- hexagonal cesium thallium magnesium chloride CsTlMg2Cl6 (P-6m2, hexagonal): DFT (PBEsol) theoretical band gap 4.33 eV
- BaAl4, (100) film, about 9 Å thick, with Pb for the outermost Al: DFT (PBE) vacuum work function 3.43 eV
- IrCoGeSi, (100) film, about 14 Å thick (on the ordered crystal's own axes), with Pd for the outermost Ge: r2SCAN meta-GGA net magnetization 0.28 μ_B/atom
- tetragonal MgZn2As2P4 (P-42m, tetragonal), neutral As antisite on the Mg site (AsMg), 36-atom host supercell: r2SCAN+D4 density of states within about 0.4 eV of the Fermi energy 0.274 states/eV per atom
- Ti2W3 (C2/m), (100) surface, 12.9 Å film: PET-OMAD-S (machine-learned potential) surface formation energy 3.32 J/m^2
- fluorite-type lead fluoride, (111) facet, thickness t = 17.0 Å: DFT (PBEsol) ionization potential (IP) 6.56 eV
- trigonal ordered CdS0.5Te0.5 (P3m1, trigonal), (11-20) facet, thickness t = 6.5 Å: DFT (PBEsol) E_vac − E_CBM 3.84 eV
- tetragonal HfZrSi2O8 (I-4m2, tetragonal), neutral Zr-site vacancy (VZr), 48-atom host supercell: DFT (PBE) net spin magnetisation per cell 3.997 μB, maximum local spin moment 0.266 μB
- CsCl-type TaMo, (110) facet, thickness t = 13.6 Å: DFT (PBE) theoretical band gap 0.00 eV
- hexagonal tungsten molybdenum carbide WMo2C3 (P-6m2, hexagonal), neutral Mo-site vacancy (VMo), 24-atom host supercell: DFT (PBEsol) density of states within about 0.4 eV of the Fermi energy 0.283 states/eV per atom
- hexagonal ordered AgAl0.25In0.75 (P-6m2, hexagonal): PET-OMAD-S (machine-learned potential) mean atomic volume 19.1 Å³/atom
- rhombohedral intermetallic NiAl6 (R-3m, rhombohedral), (11-20) facet, thickness t = 4.2 Å: r2SCAN meta-GGA (remark: doubtful: it includes the strain energy of another functional's geometry) surface formation energy 1.30 J/m^2
- trigonal Mg2SnZn3S3Se3 (P31m, trigonal), (10-10) facet, thickness t = 18.1 Å: r2SCAN+D3(BJ)-ATM theoretical band gap 1.65 eV
- orthorhombic tantalum tungsten titanium silicide Ta2WTiSi4 (Pmm2, orthorhombic), Nb incorporated on the Ta sublattice (NbTa) (next to 6 Si, 2 Ta and 4 W), 1 out of 8: DFT (PBE) substitution energy E_sub -0.16 eV
- 3R-calcium disilicide (R-3m, rhombohedral), (10-11) facet, thickness t = 9.7 Å: DFT (PBEsol) vacuum work function 3.94 eV
- rhombohedral SrCaSTe (R3m, rhombohedral), (11-20) facet, thickness t = 8.8 Å: PBE+D3(BJ) E_vac − E_CBM 2.37 eV